DFT results

Calculations on K2Ag2CaCl6 (C2/m) with r2SCAN+rVV10 shifted to the HSE06 gap yield a RI (long-wavelength limit) of 1.70, a clamped-ion dielectric permittivity ε(∞) of 2.89, an index of refraction n for 589 nm light of 1.73, a long-wavelength Δn of 0.058, a birefringence value (Δn) at λ = 589 nm of 0.062 and an Abbe number (νd) of 37. With DFT (r2SCAN), we obtain for In3AsS2 (Immm) an average In Bader charge of 0.98 e, an average As Bader charge of -0.82 e and an average S Bader charge of -1.06 e. With DFT (r2SCAN), we obtain for Zr4NiCu (Cmmm) a principal EFG component Vzz at the Ni site of -0.58 ×10²¹ V/m², an EFG asymmetry parameter η at the Ni site of 0.08, a modulus of the nickel nuclear quadrupole coupling e²Qq/h of 2.27 MHz, a highest-frequency Ni NQR line of 1.14 MHz, a principal EFG component Vzz at the Cu site of -3.65 ×10²¹ V/m² and an EFG asymmetry parameter η at the Cu site of 0.11. Measurements on Li (Im-3m) find a longitudinal speed of sound of 6.033 km/s, a transverse speed of sound of 2.706 km/s (cubic, 0 K) and a Debye temperature of 344 K (low-temperature value). With DFT (r2SCAN), we obtain for Li (Im-3m) (remark: metallic, and in good metals electrons carry most of the heat) a κel at 300 K from the Wiedemann–Franz relation of 74 W/(m·K), a K/G of 2.87, a compressional wave velocity of 5.90 km/s, a transverse elastic wave velocity vt of 2.88 km/s, an average elastic wave velocity vm of 3.23 km/s, a Debye temperature θD of 349 K and a minimum lattice thermal conductivity κ_min of 0.85 W/(m·K).